{"formula": "clean (110) surface of molybdenum", "case": "surface Mo atom (bonded to H and 10 Mo; level with the adsorbate-free surface's top heavy atom; one of 4 alike) beside reacted SiH3(NMe2) (split into C2H6NSi (on Mo) and 3 × H (on Mo)), coverage 0.89 × 10¹⁴ cm⁻²", "xc": "PBEsol ΔSCF on r2SCAN+rVV10 geometries", "remark": "its lab check passed, but had no case like this; other products may be lower", "Mo 3d5/2 core-level binding energy relative to EF (calibrated against one experimental peak) [eV]": 227.70, "EB(Mo 3d5/2) − EB(substrate Mo 3d5/2) [eV]": -0.19}